First-principles data

the reaction SiBrI* → SiI* + Br* on Si-terminated C54-TiSi2(111); optB88-vdW//rev-vdW-DF2 (remark: not checked against measurements); reaction energy relative to isolated adsorbed species, without coadsorbate interactions 0.07 eV
interstitial O near the interface of ZrO2/SiO2 on Si(001), 3.2 Å into the amorphous ZrO2 from interface 3, the second interface of SiO2 with ZrO2, bonded to 3 Zr at charge -2; TASK (remark: one site in one model; shallow levels aren't counted); stable charge state throughout the Si band gap -2 e
amorphous InGaZnO4 (a-InGaZnO4), O atom (bonded to 4 Zn; 2.00 Å from the defect) at interstitial H (charge +1; as a hydroxyl; nearest metals Zn at 2.3 Å, In at 2.5 Å, Zn at 2.6 Å, Ga at 2.6 Å and Zn at 2.8 Å); HSE06 on r2SCAN geometries (remark: such values missed their lab check; a learned potential made the glass; the sign means little, as η is near 1); nuclear quadrupole coupling constant C_Q of ¹⁷O -2.50 MHz
gaseous PdCp(NH2)⁻, doublet, rearranged, anion of: amido(cyclopentadienyl)palladium; ωB97X-D3(BJ); minimum Pd-C distance 2.239 angstrom; distance between the palladium and nitrogen atoms 1.990 angstrom